{"formula": "Hf2VC2N", "sg": "Imm2, No. 44", "case": "on the lattice of Hf2NbC2N", "xc": "r2SCAN+SOC", "theoretical bandgap energy [eV]": 0.00}
{"formula": "YAgSi", "sg": "P63/mmc, No. 194", "xc": "PBEsol", "theoretical bandgap energy [eV]": 0.00}
{"formula": "ScBiS3", "sg": "P-1, No. 2", "case": "P-1 order with 75% unlike pairs", "xc": "SOGGA11-X", "theoretical bandgap energy [eV]": 3.85}
{"formula": "MnVCo3Ni3", "sg": "Amm2", "xc": "PBEsol+DMFT", "theoretical bandgap energy [eV]": 0.00}